Calculated properties

Calculations on Sb replacing S in a sheet of HfS2 (hafnium(IV) sulfide) (7.14% Sb substitution) with PBE yield a maximum local spin moment of 0.223 Bohr magnetons.
With PBEsol, we obtain for the neutral N vacancy (site 7 of 16) in triclinic ordered Si2.25Ge0.75N4 (P1) (28-site supercell, all Δμ = 0 relative to the elemental phases) (remark: doubtful: it includes the strain energy of another functional's geometry) a ΔE_f of 4.35 eV.